Computed values

- CaCr₃(P₂O₇)₂ [No. 14]: r2SCAN+U density 3.39 g/cm³, energy above competing phases 62 meV/atom
- Sr₂GaSbO₆ [No. 148]: DFT-r2SCAN density 6.30 g/cm³, cohesive energy 5.07 eV/atom; vs experimental value: Sr2GaSbO6 (tetragonal, I4/m): density = 6.22 g/cm³
- MnPtSO6 [P-31c]: r2SCAN+U density 6.75 g/cm³, energy above competing phases 320 meV/atom
- Ba₃Al₂Ge₃ [No. 63]: DFT-r2SCAN density 4.89 g/cm³, energy above competing phases 22 meV/atom, cohesive energy 3.70 eV/atom, states at Fermi level 0.18 per eV per atom
- Ta₂S₉ [No. 2]: r2SCAN+rVV10 density 4.41 g/cm³, energy above competing phases 69 meV/atom, cohesive energy 4.67 eV/atom
- RuSi2 [Cmce]: DFT-r2SCAN density 6.25 g/cm³, energy above competing phases -47 meV/atom, cohesive energy 5.78 eV/atom
- La₂Co₂AlC [No. 71]: DFT-r2SCAN density 6.27 g/cm³, energy above competing phases -2 meV/atom, cohesive energy 5.06 eV/atom, states at Fermi level 0.56 per eV per atom
- NaBeSb [No. 194]: DFT-r2SCAN density 3.68 g/cm³, energy above competing phases 3 meV/atom, cohesive energy 2.78 eV/atom; vs experimental value: density = 3.71 g/cm³ (Ni2In type, directly measured density)
- Pt₅Se₂ [No. 15]: DFT-r2SCAN density 15.06 g/cm³, energy above competing phases 206 meV/atom, cohesive energy 4.82 eV/atom, states at Fermi level 0.60 per eV per atom
- PbZrO₄ [No. 4]: DFT-r2SCAN density 7.87 g/cm³, cohesive energy 5.61 eV/atom
- Zn2PN3 [Cmc21]: optB86b-vdW density 5.34 g/cm³, energy above competing phases -189 meV/atom
- CsLaZnTe₃ [No. 63]: DFT-r2SCAN density 5.01 g/cm³, energy above competing phases -5 meV/atom, cohesive energy 3.52 eV/atom; vs experimental value: density = 5.248 g/cm³ (orthorhombic, 153 K, calculated from X-ray cell)